Computed values

LDA gives KInC2O6 (R-3) (biaxially strained by +1.6% in the (0001) plane, cell otherwise fixed) a ΔE vs. the undeformed cell of 3.101 meV atom⁻¹ and an avg. in-plane stress (+ = tension) of 2.876 GPa.
PBEsol gives wurtzite SiGe (P63mc) ((0001) in-plane biaxial strain of -2.4%) a ΔE vs. the undeformed cell of 16.34 meV atom⁻¹ and an avg. in-plane stress (+ = tension) of -5.347 GPa.